formula, space group, theory, remark, atomic volume [A^3/atom]
Cu3 Sc3 Se8 Si1, No. 81, PET-OMat-S (machine-learned potential), -, 25.1
Ti4CoNi, Cmmm, DFT-PBEsol, doubtful: it relaxed to a cell whose proportions differ from the given one's by over 8%, 13.9